First-principles data

W2NiCuAl4 in P4/mmm, tetragonal, Nb_W (next to 8 Al and 4 Cu), with 12.5% niobium by DFT-LDA -> density of states within about 0.4 eV of the Fermi level 0.761 states/eV per atom
GaAl3As3Sb in R3m, neutral Ga vacancy, 32-atom cell, from the pure elements by GGA-PBE (remark: doubtful: it includes the strain energy of another functional's geometry) -> formation energy 2.68 eV